| crystal | case | theory | remark | result |
|---|---|---|---|---|
| bare TiN(100) | reaction RuO4 → RuO3* + O* at a full inhibitor layer of trimethoxy(propyl)silane (bound by Si(nPr)(OMe)3 → SiC5H13O2* + CH3O*; 1.7 per nm²), less one molecule per cell,, 1.78 nm² cell, gas at 10 Pa | transition-state theory on optB88-vdW//r²SCAN+rVV10 | not checked against measurements; from a constrained structure, not a true saddle; other bonds change too; with estimated vibrations | log10 of the reverse rate constant in s⁻¹ (250 °C) 5.5 |
| bare W(110) surface | reaction Zr(NMe2)4 → C8H23N4Zr* + H* (by C-H scission; Zr(NMe2)4 = tetrakis(dimethylamido)zirconium) at a full inhibitor layer of (dimethylamino)trimethylsilane (bound by SiMe3(NMe2) → SiC5H14N* + ½ H2; 2.0 per nm²), 1.48 nm² cell, gas at 10 Pa | transition-state theory on optB88-vdW//r²SCAN+rVV10 | not checked against measurements; a product has no bond to the surface, and might desorb; an unconfirmed saddle; the inhibitors move aside, over an unknown barrier; with estimated vibrations | log10 of the reverse rate constant in s⁻¹ (250 °C) 12.2 |
| bare Cu(111) surface | reaction C5H7O2* + H2 → Hacac + H* at a full inhibitor layer of acetylacetone (enol) (bound by Hacac → C5H7O2* + ½ H2; 2.7 per nm²), 1.48 nm² cell, gas at 10 Pa | transition-state theory on rev-vdW-DF2//r²SCAN+rVV10 | r2SCAN+rVV10 missed its lab check on layers' densities and losses | log10 of the reverse rate constant in s⁻¹ (250 °C) 9.1; log10 of the reaction probability per collision (250 °C) -7.7 |
| bare Ru(0001) surface | reaction Hf(NEtMe)4 → C12H31HfN4* + H* (by C-H scission; Hf(NEtMe)4 = tetrakis(ethylmethylamido)hafnium) at a full inhibitor layer of ethanol (bound by EtOH → C2H5O* + ½ H2; 5.7 per nm²), 1.57 nm² cell, gas at 10 Pa | transition-state theory on r²SCAN+rVV10 | not checked against measurements; a product has no bond to the surface, and might desorb; an unconfirmed saddle; the inhibitors move aside, over an unknown barrier; with estimated vibrations | log10 of the reverse rate constant in s⁻¹ (250 °C) 9.2 |